{"formula": "Ni₂Si", "sg": "Pnma", "case": "off-stoichiometric, +0.2 at.% Si", "xc": "r2SCAN + transition-state theory with r2SCAN vibrations", "remark": "this method missed its lab check on diffusion in compounds; a lower path may exist", "diffusion activation energy Q of Si in the c direction at 300 °C (net atomic transport, not tracer) [eV]": 1.11, "base-10 logarithm of the net-transport diffusion coefficient of silicon along [001], as distinct from its tracer value, in cm²/s at 100 °C": -23.6, "base-10 logarithm of the net-transport diffusion coefficient of silicon along [001], as distinct from its tracer value, in cm²/s at 300 °C": -17.8, "base-10 logarithm of the net-transport diffusion coefficient of silicon along [001], as distinct from its tracer value, in cm²/s at 400 °C": -16.4, "pre-exponential factor of the net-transport (non-tracer) diffusion coefficient of Si along the c axis [cm²/s]": 1e-08, "activation volume for net-transport (non-tracer) diffusion of Si along the c axis [atomic volumes]": -0.79}
{"formula": "the gas-phase dissociative electron attachment e⁻ + AlBr3(OMe2) → AlBr2(OMe2)⁻ + Br", "xc": "PBE0-D3(BJ)//ωB97X-D3(BJ)", "remark": "not checked against measurements", "thermochemical threshold at 0 K [eV]": 2.85}
{"formula": "GaInO₄Zn", "sg": "R3m", "case": "O vacancy, ordered structure, O site coordinated by 1 Ga and 3 In, neutral charge state, defect concentration 1×10²⁰ cm⁻³, 300 K, RTA", "xc": "r2SCAN + T-matrix and Boltzmann transport", "remark": "this method missed its lab check; the real, disordered material conducts heat much less well; a lower structure may have been missed; this charge state may not be the stable one", "phonon frequency f_50 at 50% of the accumulated κph [THz]": 1.3, "MFP below which phonons contribute 50% of the lattice thermal conductivity [nm]": 270}
{"formula": "bare (0001) face of ruthenium", "case": "reaction [C2H3O2]* + Ru(chd)(CO)3 → [C2H3O2]Ru(chd)(CO)2* + CO (Ru(chd)(CO)3 = tricarbonyl(1,3-cyclohexadiene)ruthenium) at a full inhibitor layer of acetic acid (bound by AcOH → C2H3O2* + ½ H2; 7.6 per nm²), less one molecule per cell,, 1.57 nm² supercell, gas pressure 10 Pa", "xc": "transition-state theory on r2SCAN+rVV10", "remark": "not checked against measurements; from a constrained structure, not a true saddle; with estimated vibrations", "log10 of net reaction events per site per second at 150 °C, disregarding competing reactions": -25.6, "log10 of net reaction events per site per second at 250 °C, disregarding competing reactions": -21.5, "log10 of net reaction events per site per second at 350 °C, disregarding competing reactions": -18.6}
{"formula": "amorphous SiBCN with 8% H (modelled as Si28B24N54C8H10)", "case": "one triplet O2 molecule, at one cell's bottleneck, in a ring of 7 Si, 4 B and 11 N atoms, centred 1.86 Å from the nearest atom of the undisturbed glass, closest contact O to H 2.14 Å", "xc": "transition-state theory on r2SCAN+rVV10", "remark": "not checked against measurements; the glass is a bond-switching model; the search can miss sites where the gas takes an electron or reacts; may hold only below about 10^5 Pa; for the intact gas, which may also react with the glass; uncertain by an order of magnitude or more; a real film may be far more permeable", "log₁₀ gas permeability in mol·m/(m²·s·Pa), that cell, dilute limit, 25 °C": -28.4}
{"formula": "wurtzite AlN", "case": "Ir-on-Al substitution (Ir_Al)", "xc": "HSE06 hybrid DFT", "minimum Ir–N interatomic distance in charge state +2 [Å]": 1.91, "magnitude of the Ir displacement from its lattice site for defect charge +2 [Å]": 0.19, "minimum Ir–N interatomic distance in charge state +1 [Å]": 1.97, "magnitude of the Ir displacement from its lattice site for defect charge +1 [Å]": 0.21, "minimum Ir–N interatomic distance in charge state 0 [Å]": 2.06, "magnitude of the Ir displacement from its lattice site for defect charge 0 [Å]": 0.15}
{"formula": "amorphous In-Ga-Zn-O (In:Ga:Zn = 4:2:3)", "case": "In atom (bonded to 5 O; to 6 O without the defect; 2.46 Å from the defect) at an O vacancy (charge +2; the missing O was bonded to 2 In and 2 Zn; nearest metals Zn at 2.3 Å, In at 2.5 Å, Zn at 2.6 Å, In at 3.1 Å and In at 3.3 Å)", "xc": "r2SCAN meta-GGA", "remark": "not checked against measurements; a learned potential made the glass; without the cell's charged background, about 0.2 eV higher per unit of positive charge; with the core hole its sign may differ", "In 1s XPS binding energy shift (initial-state approximation) referenced to the mean of all In sites in the defect-free film [eV]": 0.60, "initial-state ΔBE(In 1s) vs. the same atom without the defect [eV]": 0.46}
{"formula": "bare (110) face of tungsten", "case": "reaction Mo(MeCp)(CO)2(NO) → O* + C8H7MoNO2* (Mo(MeCp)(CO)2(NO) = dicarbonyl(methylcyclopentadienyl)(nitrosyl)molybdenum) at a full inhibitor layer of (dimethylamino)trimethylsilane (bound by SiMe3(NMe2) → SiC5H14N* + ½ H2; 2.0 per nm²), supercell area of 1.48 nm²", "xc": "optB88-vdW//r2SCAN+rVV10", "remark": "not checked against measurements; the inhibitors move aside, over an unknown barrier", "reaction energy with the products still adsorbed, referenced to the separated reactants [eV]": -4.39}
{"formula": "a-Si₃N₄ surface bearing 4.3 NH₂ groups and 4.3 NH groups per nm²", "case": "reaction N-H* + Ru(PhEt)(Et-chd) → N-Ru(Et-chd)(PhEt·H)* (Ru(PhEt)(Et-chd) = (1-ethyl-1,4-cyclohexadiene)(ethylbenzene)ruthenium) at a full inhibitor layer of acetic acid (bound by AcOH + NH2* → C2H3O2* + NH3; 4.3 per nm²), less one molecule per cell,, supercell area of 1.16 nm²", "xc": "HSE06-D3(BJ)//r2SCAN+rVV10", "remark": "not checked against measurements; its edge-sharing tetrahedra may be unusually reactive; one patch of a glass that a learned potential made; the slab has a lower form", "reaction energy with the products still adsorbed, referenced to the separated reactants [eV]": 1.13}
{"formula": "zinc-blende GaP", "sg": "F-43m", "case": "vacancy of P, charge 0, spin 1/2, about Cs symmetry, nucleus: Ga with 3 P at 2.38 to 2.48 Å, 3.64 Å from the atom with the most spin", "xc": "PBEsol on HSE06 geometries", "remark": "this charge is never the stable one; the isotropic part lacks core polarization", "isotropic hyperfine parameter a(⁶⁹Ga) [MHz]": 825, "anisotropic part (A∥ − a_iso)/2 of the ⁶⁹Ga hyperfine interaction [MHz]": 21.0}
{"formula": "hydroxylated beta-Ga₂O₃ (010) surface with 5.8 terminal and 5.8 bridging OH groups per square nanometre", "case": "reaction O-H* + MoO2Cl2 → O-MoO2Cl* + HCl (first ligand exchange), surface supercell of 1.37 nm²", "xc": "r2SCAN+rVV10", "r(Mo-O), bond formed, in the product geometry [Å]": 1.78}
{"formula": "antipolar orthorhombic HfO₂ (space group Pbca) in which yttrium and scandium substitute for 3.12% and 3.12% of the cations, respectively, and 1.56% of the oxygen sites are left empty to compensate", "case": "relaxed lattice parameters and positions (zero stress), one Hf₃₀YScO₆₃ SQS, no configurational averaging", "xc": "HSE06 on r2SCAN+rVV10 geometries", "remark": "not checked against measurements", "theoretical band gap (counting any defect levels) [eV]": 5.2}
{"formula": "polar orthorhombic (Pca21) ZrO2 with Gd on 6.25% of the cation sites and compensating vacancies on 1.56% of the O sites", "case": "clamped to the polar phase's (001) plane at +3% biaxial strain, in its own lowest orientation, one quasi-random Zr30Gd2O63 cell", "xc": "DFT-LDA", "remark": "not checked against measurements", "pseudocubic lattice parameter, shortest axis [Å]": 4.936, "second-longest pseudocubic lattice parameter [Å]": 5.194, "length of the longest pseudocubic cell edge [Å]": 5.372}
{"formula": "the gas-phase dissociative electron attachment e⁻ + C2H3Cl → CHCl⁻ + CH2", "case": "parent molecule: chloroethylene", "xc": "CCSD(T)//ωB97X-D3(BJ)", "remark": "not checked against measurements", "thermochemical threshold at 0 K [eV]": 5.80}
{"formula": "near-interface V_Ge in a SiO₂/Si₀.₇₅Ge₀.₂₅(001) stack (Si₀.₇₅Ge₀.₂₅ strained to the Si lattice)", "case": "0.5 Å into the Si0.75Ge0.25 from interface 1, at a site bonded to 1 Ge + 3 Si, Fermi level at the VBM of Si0.75Ge0.25, against Ge", "xc": "r2SCAN meta-GGA", "remark": "one site in one model; not checked against measurements", "formation energy, charge state -1 [eV]": 1.80}
{"formula": "diamond cubic Si", "sg": "Fd-3m", "case": "interstitial N, charge +1", "xc": "DFT (PBEsol)", "remark": "from a small supercell, whose images affect the defect strongly; rough, as an atom is too loosely held to be harmonic", "smallest eigenvalue of the on-site force-constant matrix of N [eV/Å²]": 2.8, "middle eigenvalue of the on-site force-constant matrix of N [eV/Å²]": 27.3, "largest eigenvalue of the on-site force-constant matrix of N [eV/Å²]": 27.4}
{"formula": "m-HfO₂", "case": "Au-on-Hf substitution (Au_Hf), charge -3, atom: O with 3 Hf at 2.04 to 2.15 Å, 2.4 Å from the defect", "xc": "HSE06 ΔSCF on r2SCAN geometries", "remark": "such values missed their lab check", "O 1s binding energy shift with respect to the corresponding site in the pristine bulk [eV]": -1.42, "O 1s BE shift referenced to the mean over O sites in the pristine host [eV]": -1.16}
{"formula": "H₃O⁺-mediated hydrolysis of the Si–N bond of the SiO_xN_y model cluster Si(OSiH₃)₃-NHSiH₃ in water", "case": "with 3 extra explicit water molecules and 1 M etchant, via an associative route", "xc": "PBE0-D3(BJ)/SMD//B3LYP-D4", "remark": "this method missed its lab check", "G(reactant complex) − G(separated reactants) at 25 °C [kJ/mol]": 31.2, "first transition-state free energy referenced to the reactants at infinite separation (silicon–oxygen bond formation, 25 °C) [kJ/mol]": 59.5, "Gibbs free energy change for forming the intermediate adduct from the separated reactants at 25 °C [kJ/mol]": 37.9, "free-energy change from the separated reactants to the second transition state (Si–N bond scission accompanied by hydrogen transfer) at 25 °C [kJ/mol]": 52.7, "Gibbs energy ΔG of the post-reactive complex relative to the reactants at infinite separation (25 °C) [kJ/mol]": -25.3}
{"formula": "Σ17 (410)[001] symmetric tilt grain boundary in CsCl-type RuAl", "xc": "DFT (PBEsol)", "remark": "not checked against measurements; a lower structure may exist", "grain boundary energy [J/m²]": 1.477}
{"formula": "Al-substituted 4H-SiC (P63mc, dopant concentration 3.8×10²⁰ cm⁻³, 0.781% of Si positions)", "case": "uncharged dopants in a regular array, each on a hexagonal site next to 4 carbon atoms, r2SCAN lattice as before doping, 3m symmetry at the dopant, SOC ignored", "xc": "TASK on r2SCAN geometries", "remark": "the same calculation in HSE06 missed its lab check; another form is close in energy, and other methods may prefer it", "hole optical mass from rigid-band filling of the pure host to the same carrier concentration [m₀]": 1.13, "bare plasma frequency ωp of the pristine host under rigid-band p-type doping to the same carrier density [eV]": 0.678}
{"formula": "slab of hexagonal wurtzite Ga₀.₆₇Sc₀.₃₃N(0001) in contact on both sides with the N-terminated surface of short-circuited WN(0001) electrodes", "case": "8-cation-plane alloy film, zigzag-chain minority-cation order, NiAs-type WN strained to match, abrupt contacts, single-domain state", "xc": "PBEsol on r2SCAN+rVV10 geometries", "remark": "the same calculation in r2SCAN+rVV10 missed its lab check; an electrode reconstructed; includes any change in the interface's bonding", "change in electron Schottky barrier height on polarization reversal (P away from minus toward the electrode) [eV]": 0.44}
{"formula": "loss of one H atom from adsorbed CH₃NCH₂ to the Si/Ti-terminated Ti₅Si₃(0001) surface, leaving CH₃NCH* and H*", "xc": "r2SCAN+rVV10//rev-vdW-DF2", "remark": "the same calculation in rev-vdW-DF2 missed its lab check; run without spin, with rev-vdW-DF2's change with spin added; the program warned about an electronic state", "activation barrier relative to the adsorbed reactant [eV]": 0.46, "ETS − E(gas-phase reactant) [eV]": -2.60}
{"formula": "clean Si(001)-2×1, with its top layer of Ge", "case": "reaction Te (adatom) + Ge (top layer) → Te (top layer) + Ge (adatom) (incorporation of an adatom), simulation cell of area 2.36 nm²", "xc": "r2SCAN+rVV10", "remark": "includes a rearrangement of the surface", "change in the cell's outward dipole (with Te in the top layer, and the Ge atom that it displaced as an adatom nearby, from the slab with Te as an adatom) [e Å]": 0.06}
{"formula": "Cu(100) + 3.9 Cl nm⁻² (terrace)", "case": "etch step *CuCl + *Cl → CuCl2(g) (the Cu is an adatom, and takes Cl from the terrace), cell area 1.01 nm²", "xc": "transition-state theory on r2SCAN+rVV10", "remark": "not checked against measurements; a higher saddle may lie on the way; the products lie above the transition state", "log10(k/s⁻¹) for barrier crossing at 25 °C": 9.9, "log10(k/s⁻¹) for barrier crossing at 250 °C": 11.3, "log10(k/s⁻¹) for barrier crossing at 600 °C": 12.0}
{"formula": "OH-terminated amorphous Al₂O₃ (7.2 OH nm⁻²)", "case": "full inhibitor layer of CF3C2H4SH (bound by CF3C2H4SH + OH* → C3H4SF3* + H2O), A = 1.11 nm², θ = 2.7 molecules nm⁻²", "xc": "r2SCAN+rVV10", "remark": "one patch of a glass that a learned potential made; the full layer is unfavourable at 200 °C and 100 Pa; the slab has a lower form", "highest occupied Kohn-Sham eigenvalue of the slab, measured from the vacuum level [eV]": -6.43, "slab CBM vs. vacuum [eV]": -3.14}
{"formula": "Al(N(CH₃)₂)2(Me-amd)* → Al(N(CH₃)₂)(Me-amd)* + N(CH₃)₂* on the Al/Rh-terminated RhAl(110) surface", "case": "Me-amd: N,N'-dimethylacetamidinate", "xc": "optB88-vdW//rev-vdW-DF2", "remark": "this method puts whole depositions too far uphill", "ΔE of reaction with adsorbates at infinite separation [eV]": -0.17}
{"formula": "α-cristobalite SiO2(101) with 4.9 single silanols per nm²", "case": "reaction O-AlMe(OiPr)* + O3 → O-Al(OiPr)(OOOMe)* (oxidant's insertion; following O-H* + AlMe2(OiPr) → O-AlMe(OiPr)* + CH4; the grafted Al is bonded to one O and one OH of the surface), 1.63 nm² cell", "xc": "r2SCAN+rVV10", "remark": "not checked against measurements; a barrierless path may exist; a lower path may exist; one determinant describes ozone poorly", "Ea (relative to the adsorbed state) [eV]": 0.07, "relative energy of the transition state (zero = separated reactants) [eV]": -0.25, "reverse barrier height Eb,rev [eV]": 3.25, "ΔE‡_overall, largest rise from any state to a subsequent one [eV]": 0.07}
{"formula": "the reaction CH2* + O* → CH* + OH* on Pt(111)", "xc": "harmonic transition-state theory on rev-vdW-DF2", "remark": "this method missed its lab check on barriers", "log10 of the site-normalized forward rate constant in s⁻¹ at unit coverages, 200 °C": -0.1, "log10 of the site-normalized forward rate constant in s⁻¹ at unit coverages, 300 °C": 2.2, "log10 of the site-normalized forward rate constant in s⁻¹ at unit coverages, 400 °C": 3.9, "log₁₀(k_−1/s⁻¹), reverse step, per site with θ = 1 for each reacting adsorbate, T = 300 °C": -3.0}
{"formula": "SiCl2F adsorbed on Si-terminated ZrSi2(021) (axes c < a < b)", "xc": "r2SCAN+rVV10//rev-vdW-DF2", "remark": "the same calculation in rev-vdW-DF2 missed its lab check", "formation energy relative to HF(g), SiH₄(g), HCl(g) and H₂(g) [eV]": -4.13}
{"formula": "coincidence interface of Ru(0001) with O-terminated α-quartz SiO2(0001)", "case": "lattices matched 13:4 by surface cells, in-plane rotation 13.9°, SiO₂ lattice strained to fit by -0.9% and -0.9%", "xc": "r2SCAN meta-GGA", "remark": "this method missed its lab check; an idealized interface; the bare oxygen-rich face may have a lower form", "W_adh [J/m²]": 4.32}
{"formula": "post-abstraction complex for AlH(CH₃)₂ + O → Al(CH₃)₂ + OH (gas phase)", "case": "2S+1 = 3", "xc": "ωB97X-D3(BJ)", "S_rel (298 K, 1 bar, separated reactants as zero) [J/(mol K)]": -96.1, "d(Al–O) of the additional bond between the reactants [Å]": 1.72, "MBO(Al–O) for the additional bond between reactants 1 and 2": 1.15, "Σq_Hirshfeld (atoms of reactant 1) [e]": 0.42, "net spin population (α − β) on the first reactant moiety": 1.91}
{"formula": "polar o-phase (Pca21) ZrO₂ (001) film with 8 layers of metal ions and vacuum on both sides", "case": "polarization along c, 1 F⁻ adsorbed on the positive surface and 1 O replaced by F on the negative surface per 27 Å² cell", "xc": "r2SCAN+rVV10", "remark": "not checked against measurements", "cation Bader charge averaged over cation layer 7 (layer 1 at the positive polar face) [e]": 2.68, "cation Bader charge averaged over cation layer 8 (layer 1 at the positive polar face) [e]": 2.65}